vdW-DF-cx predicts that Bi1 Hf1 Zn1 [I4/mmm, no. 139] (remark: doubtful: it includes the strain energy of another functional's geometry) has a formation energy from the elements of -0.2 eV per atom.
PBEsol+DMFT gives CrPt2Cd [P4/mmm] a largest persistent d-electron local moment in the paramagnet of 3.464 Bohr magnetons and a max. instantaneous d moment of 3.714 Bohr magnetons.
r²SCAN gives Fe2ZrGa2 [I4/mmm] a net magnetic moment μ of 0.9 μ_B/atom.
RPA@PBEsol gives Cr1 Mo1 N2 [P4/mmm, no. 123] (remark: doubtful: it includes the strain energy of another functional's geometry) a formation energy from the elements of -0.2 eV per atom.